Within B2GP-PLYP-D3(BJ)//ωB97X-D3(BJ), the gas-phase ion-pair formation e⁻ + Si(NH2)(OMe) → Si(OMe)⁺ + NH2⁻ + e⁻ (remark: not checked against measurements) is found to have a thermodynamic energy threshold E_thr at 0 K of 9.90 eV.

Within PBE0-D3(BJ)//ωB97X-D3(BJ), dissociative electron attachment to gas-phase Fe(CO)₂(NO) forming NO⁻ and Fe(CO)₂ (remark: not checked against measurements; the double hybrid and the other functionals disagree) is found to have a thermodynamic energy threshold E_thr at 0 K of 2.02 eV.

Within B2GP-PLYP-D3(BJ)//ωB97X-D3(BJ), the gas-phase dissociative ionization e⁻ + Si(OMe)3(OPh) → Si(OMe)2(OPh)⁺ + OCH3 + 2 e⁻ (remark: not checked against measurements) is found to have a thermodynamic energy threshold E_thr at 0 K of 11.40 eV.

the gas-phase DI channel e⁻ + AlCl(OH) → 2e⁻ + Al(OH)⁺ + Cl was studied in ωB97M-V//ωB97X-D3(BJ) (remark: not checked against measurements), where its thermodynamic energy threshold E_thr at 0 K equals 11.90 eV.

Within B2GP-PLYP-D3(BJ)//ωB97X-D3(BJ), the gas-phase ion-pair formation e⁻ + Mo(NtBu)(NMe2) → Mo(NMe2)⁻ + NtBu⁺ (rearranged) + e⁻ (remark: not checked against measurements; spin-contaminated) is found to have a thermodynamic energy threshold E_thr at 0 K of 10.57 eV.

Within PBE0-D3(BJ)//ωB97X-D3(BJ), the gas-phase dissociative ionization e⁻ + Mo(NtBu)2H2 → Mo(NtBu)H2 + NtBu⁺ (rearranged) + 2 e⁻ (remark: not checked against measurements; the double hybrid and the other functionals disagree) is found to have a thermodynamic energy threshold E_thr at 0 K of 10.83 eV.

dissociative electron attachment to gas-phase WF₃Cl yielding WF₃⁻ + Cl was studied in PBE0-D3(BJ)//ωB97X-D3(BJ) (remark: not checked against measurements; a ground state's spin is unsure), where its thermodynamic energy threshold E_thr at 0 K equals 2.62 eV.

the gas-phase dissociative ionization e⁻ + Zr(NH2)2(NMe2) → Zr(NH2)(NMe2) + NH2⁺ + 2 e⁻ was studied in r²SCAN-D4//ωB97X-D3(BJ) (remark: not checked against measurements; a ground state's spin is unsure), where its thermodynamic energy threshold E_thr at 0 K equals 15.47 eV.

Within CCSD(T)//ωB97X-D3(BJ), electron-impact dissociative attachment of GeH₂F₂ gas forming GeH₂F and F⁻ (remark: not checked against measurements) is found to have a thermodynamic energy threshold E_thr at 0 K of 2.26 eV.

Within ωB97M-V//ωB97X-D3(BJ), dissociative ionization of gaseous TaCl₂Br₃ into TaCl₂Br₂ + Br⁺ + 2 e⁻ by electron impact (remark: not checked against measurements) is found to have a thermodynamic energy threshold E_thr at 0 K of 14.39 eV.

Within CCSD(T)//ωB97X-D3(BJ), dissociative electron attachment to gas-phase GeCl₂(C₂H₄) yielding GeCl(C₂H₄)⁻ + Cl (remark: not checked against measurements) is found to have a thermodynamic energy threshold E_thr at 0 K of 1.60 eV.

Within r²SCAN-D4//ωB97X-D3(BJ), the gas-phase dissociative electron attachment e⁻ + Bi(vinyl) → Bi⁻ + C2H3 (remark: not checked against measurements) is found to have a thermodynamic energy threshold E_thr at 0 K of 0.93 eV.